Simulation summary

ferroelectric LiNbO3 [R3c], (11-20) surface, 10.3 Å film / MACE-MPA-0 (machine-learned potential) / surface formation energy: 0.94 J m⁻²
Ta2AsP [P-6m2], (11-20) surface, 5.0 Å film / PET-MAD-S 1.6 (machine-learned potential) / surface formation energy: 2.19 J m⁻²
ordered Mg0.25Zn0.75O [P3m1], (11-20) facet, thickness t = 8.1 Å / DFT-r2SCAN (remark: doubtful: it includes the strain energy of another functional's geometry) / surface formation energy: 1.27 J m⁻²
rock-salt SrTe [Fm-3m], (110) facet, thickness t = 14.0 Å / PET-OMAD-S (machine-learned potential) / surface formation energy: 0.61 J m⁻²